Simulation summary

We ran PET-MAD, on structures that it relaxed and DFT didn't on Zr2Nb2C3 (31-1) (space group C2/m) (remark: on (31−1), with the saddle 0.65 eV below the gas) and found that its barrier to splitting gaseous H2O by a learned potential, which relaxed the structures is 0.00 eV.
When Ni20Sn3B6 (111) (space group Fm-3m) is calculated with PET-MAD, on structures that it relaxed and DFT didn't (remark: on the Ni6Sn side of (111), next to Ni), the barrier to splitting gaseous H2O by a learned potential, which relaxed the structures is 0.20 eV, the barrier to splitting adsorbed H2O by a learned potential, which relaxed the structures is 0.70 eV, the transition-state energy for splitting H2O by a learned potential, which relaxed the structures is 0.20 eV and the energy of H2O's fragments side by side by a learned potential, which relaxed the structures is -1.25 eV.